DFT results

## Fe2Ni (P-3m1, no. 164), -1.2% biaxial strain in the (0001) plane
LDA results
calculated band gap E_g: 0.0 eV

## Ga3AlAs3Sb (P3m1), -2.4% biaxial strain in the (10-10) plane
PBEsol results
c-axis lattice parameter: 13.15 angstrom
theoretical density: 5.139 g/cm^3
average nearest-neighbor distance ⟨d_NN⟩: 2.448 angstrom
shortest Ga–neighbor distance in the first coordination shell: 2.428 angstrom
maximum first-shell bond length around gallium: 2.598 angstrom
(10-10) out-of-plane strain: 1.692 %

## FeO3Sb (R3c, no. 161)
PBE results
remark: doubtful
CBM effective mass: 4.08 m0

## ordered LiTa0.5Nb0.5O3 (R3, no. 146), at 4.5 GPa
HSE06@PBE results
calculated E_g^dir: 5.617 eV

## O8Si3Zr (Cmmm, no. 65)
LDA results
Debye characteristic temperature from elastic data: 928.0 K

## B2CoMn (Pmn21, no. 31), +1.6% uniaxial strain along [100]
MACE-MPA-0 (machine-learned potential) results
atomic volume: 8 Å^3/atom

## Al3P2As (C222), +2.4% biaxial strain in the (001) plane
RPBE results
calculated band gap E_g: 1.3 eV

## CoFeNi2 (Pmma, no. 51), -1.6% biaxial strain in the (001) plane
PBEsol results
near-Fermi-level density of states (DOS, window half-width ≈ 0.2 eV): 0.709 states/eV per atom
DOS spin polarization near E_F: -50.60 %
maximum local spin moment: 2.660 Bohr magnetons
half-trace of the in-plane stress tensor (compression negative): -7.661 GPa